DFT results

Crystal; Symmetry; Case; Theory; Remark; Result
CeMgGa3; I-4m2, no. 119; -; r²SCAN+rVV10; the magnetic order is undecided; "maximum local moment m_max 0.98 Bohr magnetons; μ_0M_s 0.00 T; magnitude of the spin polarization at the Fermi level 0.00 %; energetic preference for ferromagnetism over the lowest-lying alternative ordering -2 meV per magnetic atom"
Y12Cu5Bi; Immm; -; r²SCAN; -; bulk modulus 53 GPa
W5Se2; I4/mmm, no. 139; (001)-oriented surface; r²SCAN+rVV10; -; E_surf 0.30 J m-2
Sc3AsTe; P21/m, no. 11; -; r²SCAN+rVV10; -; "theoretical density 4.99 g cm⁻³; formation energy with respect to competing phases 64 meV atom⁻¹; cohesive energy 4.83 eV/atom; DOS at EF 0.54 per eV per atom"
MgHgCd2Se4; I-42m, no. 121; -; HSE; -; theoretical electronic band gap 1.61 eV
BaAu2SnS4; C2221; (001) surface; r²SCAN+rVV10; -; E_surf 0.51 J m-2
MgZn2Te3; Cc, no. 9; Ni_Zn center; the study of a defect in HSE06 (with r²SCAN+rVV10's lattice and size correction); -; "defect acceptor ionization energy EA − EV calculated with HSE06 1.21 eV; HSE06-calculated depth ΔE of the deepest defect level from the closer of Ec and Ev 1.21 eV"
SrSnO2; P21/m, no. 11; -; rev-vdW-DF2; -; theoretical electronic band gap 1.87 eV